Simulation summary

Sr₃HgSb₂O₉ (P3̄m1); PET-OMat-S (machine-learned potential) (remark: without LO-TO splitting); highest zone-center phonon 736 cm-1
TlCuTiSe₃ (P2₁/m); PET-OMAD-S (machine-learned potential) (remark: without LO-TO splitting); highest zone-center phonon 291 cm-1
Pt3CuAl4 (Pmmm); PET-OMat-S (machine-learned potential) (remark: without LO-TO splitting); highest zone-center phonon 315 cm-1
SnSbAs₂ (R3m); rVV10 (remark: without LO-TO splitting); highest zone-center phonon 191 cm-1